DFT results

Calculations on FeAlAm3S7 in P63 with r²SCAN yield a N(EF) including spin-orbit coupling of 0.82 per eV per atom. With r²SCAN, we obtain for CaPt2Zn2 in I4/mmm a Re εr at 633 nm wavelength of -10 and an imaginary part of the dielectric function at 633 nm of 17. With r2SCAN+rVV10, we obtain for Ti₃Se₂S₄ in P3m1, trigonal an Im ε_inter at ħω = 3 eV of 5.9 and an Im ε_inter at ħω = 5 eV of 9.6. Calculations on RuAl₂ in Fddd, orthorhombic with r2SCAN shifted to the HSE06 gap yield a RI at 589 nm (along a) of 6.17, an index of refraction for b-polarized light (589 nm) of 4.87 and a refractive index nc at 589 nm of 6.07. With r²SCAN, we obtain for Ti4CoAg in P4/mmm (remark: metallic, and in good metals electrons carry most of the heat) a Pugh's ratio B/G of 2.00, a longitudinal sound velocity of 5.86 km s⁻¹, a S-wave velocity VS of 3.21 km s⁻¹, an average speed of sound of 3.58 km s⁻¹, a characteristic Debye temperature Θ of 425 K and a minimal lattice thermal conductivity (k_min) of 1.1 W m⁻¹ K⁻¹. With r²SCAN, we obtain for Sc₃Ge₅ in Fdd2, orthorhombic a mean Bader charge on scandium atoms of 1.51 e and a mean Bader charge on germanium atoms of -0.90 e. Calculations on HgIn₂F₂ in I4/mmm, tetragonal with r²SCAN yield a C_abs/V of a small sphere in water (400–700 nm) of 6.5 μm²/μm³ and a C_abs/V of a small sphere in water (700–1350 nm) of 0.38 μm²/μm³. Calculations on ZnScAlS₄ in Imma, orthorhombic with r²SCAN yield a mean atomic volume of 19.4 Å^3/atom.